[r²SCAN+rVV10] otherwise uncovered (110) surface of GaSb, reaction C(CH3)3* → H* + CH2C(CH3)2(g) (β-hydride elimination; the group's β H atom goes to a surface Sb atom that is bonded to its site) at two bonded surface atoms (Ga-C(CH3)3 and bare Sb), surface supercell of 1.58 nm²: H–Sb distance for the bond formed in the reaction, in the product = 1.71 angstrom